First-principles data

hydroxylated m-HfO₂(1̄11) slab with 2.3 singly coordinated and 2.3 bridge-bonded OH groups per nm² of surface, C atom (in C16H41HfN4; bonded to 2 H, N and C; C-N 1.48 Å, C-C 1.52 Å; one of 3 alike) of reacted Hf(NEt2)4 (turned into C16H41HfN4 (with H from the slab, on O)), coverage 0.57 per nm² by PBEsol ΔSCF on r2SCAN+rVV10 geometries (remark: its lab check passed, but had no case like this; other products may be lower) => core-level C 1s binding energy (from the vacuum level of the adsorbate-free surface, calibrated to one measured line) 290.54 eV
silanol-terminated SiO₂ (α-cristobalite, (101) face) with 4.9 single ≡Si–OH sites per nm², C atom (in C9H24N3O3Zr; bonded to 3 H and N; one of 3 alike) of the adsorbed product of the step O-Zr(NEtMe)3* + O3 → O-Zr(NEtMe)2(NMeCHMe-OOOH)* (earlier: Zr(NEtMe)4 binds at O-H and loses NEtMe as HNEtMe), coverage 0.61 per nm² by PBEsol ΔSCF on r2SCAN+rVV10 geometries (remark: its lab check passed, but had no case like this; the product may have lower forms) => core-level C 1s binding energy (from the vacuum level of the adsorbate-free surface, calibrated to one measured line) 290.66 eV